When the recoil ejection of HfCl4 from the surface of reconstruction of clean monoclinic HfO2(001) in which 2 Cl were then put in place of O at 5.7 per nm² (outward-normal kick to the whole HfCl4 group incl. shared ligands, 2 Hf-O and 3 Cl-Hf bonds to the surface, Hf 2.26 Å below the highest atom, 1.06 nm² cell, 0 K) is calculated with r2SCAN+rVV10 on r2SCAN geometries (remark: not checked against measurements), the frozen-atom removal energy (to take neutral HfCl4 far away with every atom frozen) is 9.34 eV.